reaction HCOOH* → HCO* + OH* on Ru(10-15) precovered with 2.4 Me-amd per nm², 1.69 nm² cell, Me-amd: N,N'-dimethylacetamidinate by RPBE//rev-vdW-DF2 (remark: not checked against measurements; an adsorbed state may be short-lived) -> reaction energy E_rxn, non-interacting separate adsorbates 0.05 eV
amorphous SiO₂ with a surface OH density of 4.1 nm⁻², etch step (*O)2SiF2 + H(g) → (*O)SiHF2 + *O• (H• breaking the Si-O back bond, from the Si side; once the site has reacted with 1 HF), initial bond lengths of one Si at the site: Si–F 1.57, 1.58 Å and Si–O 1.60, 1.61 Å, 1.61 Å bond cleaved, 1.45 nm² cell by rev-vdW-DF2//r2SCAN+rVV10 (remark: not checked against measurements; its electronic state is in doubt; one patch of a glass that a learned potential made; one site of one small amorphous model; other bonds change too; the surface is metastable, as it has a lower form) -> E(product) − E(separated reactants) 1.62 eV
reaction H₂O* + F* → HF* + OH* on Al/Cu-terminated θ-CuAl₂(101) by rev-vdW-DF2 (remark: not checked against measurements) -> reaction energy E_rxn, non-interacting separate adsorbates 0.65 eV
reaction SiH₂I₂* → SiHI₂* + H* on Ni-terminated δ-Ni₂Si(100) (axes b < a < c) precovered with 2.9 CH₂CHCH₂ per nm², slab area 1.05 × 10⁻¹⁴ cm² per cell by r2SCAN+rVV10//rev-vdW-DF2 (remark: not checked against measurements; the layer rearranges into a higher form than its reference, and a lower one may exist; it may split as it lands) -> reaction energy E_rxn, non-interacting separate adsorbates -0.58 eV
SiH₂I₂(ads) → SiHI₂(ads) + H(ads) on Si-terminated CoSi₂(111), iPr-amd-precovered at 1.3 nm⁻², 1.49 nm² cell, iPr-amd: N,N'-diisopropylacetamidinate by RPBE//rev-vdW-DF2 (remark: not checked against measurements) -> reaction energy E_rxn, non-interacting separate adsorbates 0.02 eV
β-Ga₂O₃(010) carrying OH groups at 5.8 per nm² terminal and 5.8 per nm² bridging, reaction O-H* + SiCl4 → O-SiCl3* + HCl (first ligand exchange), simulation box cross-sectional area: 1.37 nm2 by r2SCAN+rVV10 (remark: not checked against measurements) -> energy of the separated products relative to the separated reactants -0.72 eV, reaction energy from separated reactants to separated products at the most favorable site found -0.79 eV, ΔE_rxn from separated reactants to products still adsorbed on the surface -1.14 eV, desorption energy E_des of the gaseous product 0.42 eV
dissociation of adsorbed CH₃NCH₂ into CH₃NCH* and H* on Al-terminated ZrAl₃(110) (D0₂₃ structure) by r2SCAN+rVV10//rev-vdW-DF2 (remark: not checked against measurements) -> reaction energy E_rxn, non-interacting separate adsorbates -0.19 eV
F-terminated Si₀.₅Ge₀.₅(100)-(2×1) with one F per dimer atom, etch step H(g) → H (on the site's neighbour Si), with the surface's Ge-Si parted (the first reaction of H• near the Si-Si back bond of (*GeF)(*Si)2SiF), near the site: one Si that starts bonded to Si at 2.35, Ge at 2.40, Ge at 2.40 and Ge at 2.40 Å, 1.22 nm² cell by HSE06-D3(BJ)//r2SCAN+rVV10 (remark: not checked against measurements; one random arrangement of the alloy) -> E(product) − E(separated reactants) -1.10 eV
amorphous Ta2O5, reaction Ta-O + H2S → Ta-SH + H-O of one molecule with one Ta-O bond, at one 1.94 Å bond picked for a low product, with the attacked Ta bonded to 6 O, and the leaving O to 2 Ta at an angle of 133° to the bond by rev-vdW-DF2 on r2SCAN+rVV10 geometries (remark: the same calculation in r2SCAN+rVV10 missed its lab check on reaction energies; a learned potential made the glass; other bonds change too; the search is unsure in glasses with a metal; the attacked bond doesn't fully break) -> energy of reaction from the separated gas molecule and glass, negative when energetically favored 0.01 eV
the reaction CO2* → CO* + O* on Si/Ti-terminated Ti5Si3(0001) by rev-vdW-DF2 (remark: not checked against measurements; the program warned about an electronic state; an adsorbed atom has sunk below the surface) -> reaction energy E_rxn, non-interacting separate adsorbates -3.10 eV
amorphous GeSe, reaction Ge-Se + NH3 → Ge-NH2 + H-Se of one molecule with one Ge-Se bond, mean over 3 typical bonds by r2SCAN on r2SCAN+rVV10 geometries (remark: the same calculation in r2SCAN+rVV10 missed its lab check on reaction energies; a learned potential made the glass; many such bonds gave no path; at some sites the attacked bond doesn't fully break) -> energy of reaction from the separated gas molecule and glass, negative when energetically favored 1.53 eV
reaction AlCpCl* → AlCl* + (Cp)* on Al/Ru-terminated RuAl(110) by r2SCAN+rVV10//rev-vdW-DF2 (remark: this method puts whole depositions too far uphill; an adsorbate's ring lies on the surface, and has nearly left its metal; the slab's lower magnetic state isn't used) -> reaction energy E_rxn, non-interacting separate adsorbates -0.44 eV
CF₃C(O)₂CC(CF₃)O* dissociation into CC(CF₃)O* and CF₃C(O)O* on Rh(100) by RPBE//rev-vdW-DF2 (remark: not checked against measurements) -> reaction energy E_rxn, non-interacting separate adsorbates -1.36 eV
organosilicate glass (SiCOH) with one methyl group to each Si (modelled as Si22C22O33H66), reaction Si-CH3 + H2S → Si-SH + CH4 of one molecule with one Si-CH3 bond, at one 1.84 Å bond picked as typical, with the attacked Si bonded to O at 1.62, O at 1.63, O at 1.63 and C at 1.84 Å, and the leaving C to 3 H and 1 Si at angles of 111°, 111° and 111° to the bond by PBE0-D3(BJ) on r2SCAN+rVV10 geometries (remark: the same calculation in r2SCAN+rVV10 missed its lab check on reaction energies; the glass is a bond-switching model) -> E_products − E_reactants (free molecule and empty glass as reactants, byproduct removed to the gas phase) -0.66 eV
decomposition of surface-bound CH₃OH to surface-bound CH₃O and H on Ir(211) with 1.8 coadsorbed CH₂CHCH₂ per nm², slab area 1.09 × 10⁻¹⁴ cm² per cell by RPBE//rev-vdW-DF2 (remark: not checked against measurements) -> reaction energy E_rxn, non-interacting separate adsorbates -0.72 eV
elementary step SiH₃F* → SiH₃* + F* on the Si-terminated ZrSi₂(021) surface, axes c < a < b by r2SCAN+rVV10//rev-vdW-DF2 (remark: not checked against measurements) -> reaction energy E_rxn, non-interacting separate adsorbates -1.21 eV